Simulation summary

Task: estimate the PET-OMAD-S (machine-learned potential) result for HgMgS2 (P3m1, No. 156) (+2.25% strain along [1-100], no Poisson relaxation).
Answer: lowest optical phonon at the zone centre (negative if imaginary) 22.53 cm⁻¹

Task: estimate the rVV10 result for CdNb2Cl6 (C2/m, No. 12).
Answer: lowest optical phonon at the zone centre (negative if imaginary) 44.13 cm⁻¹